Simulation summary

crystal & space group & system & functional & remark & result \\
\hline
interstitial Ni atom in a-SiOₓ (x = 1.5) & - & q = -1, midgap Fermi level, mean over the most stable site in each supercell & PBEsol on r²SCAN geometries & not checked against measurements; the glass is a bond-switching model & E_sol (ref. bulk Ni) 2.24 eV; solution energy with a gas-phase Ni atom as reference -3.22 eV \\
Ta5N6 & P63/mcm & Zn on N's site & PBEsol on r²SCAN geometries & not checked against measurements & defect formation energy of dissolved Zn, chemical potentials set by bulk Zn and N2 3.98 eV \\
niobium disilicide & P6_222 & C at a vacancy trap on the Nb sublattice, C adjacent to 4 Si, counting the cost of creating the vacancy, diamond as C source, pure Nb as sink for the removed atom & RPBE on rescaled r²SCAN geometries & not checked against measurements & solution energy without ZPE correction 5.44 eV \\
an extra Co atom in phosphosilicate glass with one P to eight Si & - & charge 0, mean over cells' lowest sites & r2SCAN & not checked against measurements; the glass is a bond-switching model & E_sol (ref. bulk Co) 2.42 eV; solution energy with a gas-phase Co atom as reference -2.21 eV \\
RuTi & Pm-3m & C at a vacancy trap on the Ti sublattice, C coordinated by 4 Ru and 1 Ti, vacancy formation energy included, C from CH4 releasing H2, removed Ti referenced to elemental Ti & PBEsol on rescaled r²SCAN geometries & not checked against measurements & solution energy without ZPE correction 5.93 eV; solution energy including r2SCAN zero-point energy 5.36 eV \\
Mo3Al & Pm-3n & substitutional indium on the aluminum site, chemical-potential range limited by precipitation of the pure elements or by vacancies forming spontaneously, without other compounds as competing phases & RPBE on r²SCAN geometries & not checked against measurements & dissolution energy of In from bulk In (Mo-rich) 0.90 eV; dissolution energy of In from bulk In (Al-rich) 1.82 eV \\
one Ge interstitial in phosphorus-doped silica glass with one P per eight Si & - & q = +1, midgap Fermi level, mean over the most stable site in each supercell & r2SCAN & not checked against measurements; the glass is a bond-switching model; the glass settled further in some cells & E_sol (ref. bulk Ge) 2.56 eV; solution energy with a gas-phase Ge atom as reference -1.32 eV \\
TaSi2 & P6222 & S trapped at a vacancy of Ta, S next to 5 Si and 1 Ta, including the vacancy's formation, S taken from H2S with release of H2, removed Ta referred to the pure element & RPBE on rescaled r²SCAN geometries & not checked against measurements & solution energy without ZPE correction 4.74 eV; solution energy including r2SCAN zero-point energy 4.66 eV \\
zirconium disilicide & Cmcm & substitutional lithium on the silicon site, lowest-energy inequivalent site, rich limits bounded by the elemental phases or spontaneous vacancy formation, competing compounds not considered & optB86b-vdW on r²SCAN geometries & not checked against measurements & dissolution energy of Li from bulk Li (Zr-rich) -0.62 eV; dissolution energy of Li from bulk Li (Si-rich) 0.39 eV \\
In_i in amorphous W2C & - & largest-void insertion with ionic relaxation, mean of the per-site values & r2SCAN & not checked against measurements; a learned potential made the glass; an estimate, as the glass settled further at some sites & E_sol (ref. bulk In) 2.30 eV \\
columbium carbide & Fm-3m & B at a vacancy trap on the Nb sublattice, B adjacent to 3 C, counting the cost of creating the vacancy, α-rhombohedral boron as B source, pure Nb as sink for the removed atom & r2SCAN & not checked against measurements; the defect's cell may have distorted, which slightly raises its energy & solution energy without ZPE correction 4.54 eV \\
interstitial Y atom in a-SiOₓ (x = 1.5) & - & q = +1, midgap Fermi level, mean over the most stable site in each supercell & r²SCAN+rVV10 on r²SCAN geometries & not checked against measurements; the glass is a bond-switching model; the glass settled further in some cells & E_sol (ref. bulk Y) -0.33 eV; solution energy with a gas-phase Y atom as reference -4.67 eV \\